First-principles data

crystal, space group, system, method, formation energy from the elements [eV atom⁻¹]
Cs2P4S11, "C2, #5", -, DFT-r2SCAN, -0.58
Rb5BiCrO3, "P21/m, #11", -, DFT-r2SCAN, -1.34
Ta3Si2, "P4/mbm, #127", spin-unpolarized, DFT-PBE, -0.56
BaGeF4, "C2/m, #12", -, r2SCAN+rVV10, -3.29
CsThBrCl4, P21/c, -, r2SCAN+rVV10, -2.44
Lu3CdN, Pm-3m, -, DFT-r2SCAN, -1.00
CsRb2Ag3Sb2, "R-3m, #166", spin-unpolarized, DFT-r2SCAN, -0.44
Mn2Ga, "P4/nmm, #129", -, DFT-r2SCAN, -0.10
Sr4Ag2C6Se5, "P321, #150", -, r2SCAN+rVV10, -1.10
ZrV2O7, P63/mmc, -, DFT-r2SCAN, -2.89
TmScS3, Pnma, -, DFT-PBE, -1.99
YRhGa, "Pnma, #62", -, DFT-PBE, -0.89
RbAlTiO4, "Imm2, #44", -, DFT-r2SCAN, -3.03
LaRuSi, P4/nmm, -, rev-vdW-DF2, -0.77
Mo3O6(PO4)2, C2, -, r2SCAN+U, -2.06
Sr2CuIrO6, "I4/m, #87", -, DFT-PBEsol, -1.67
zinc carbodiimide (ZnCN2), "P63/mmc, #194", -, r2SCAN+D4, -0.12
Cu2MgAl2Te5, "Cm, #8", -, DFT-r2SCAN, -0.49
CsCu2VTe4, "Ama2, #40", -, DFT-PBE, -0.45
CsCr(CO3)2, R-3, -, r2SCAN+U, -1.91
caesium tetraiodomercurate (Cs2HgI4), "P21, #4", -, DFT-PBE, -1.07
Pr4O4Se3, "Amm2, #38", -, DFT-PBE, -2.69
V3B2O8, R3m, -, DFT-PBE, -2.23
SrLaFeO4, "I4mm, #107", -, DFT-r2SCAN, -2.86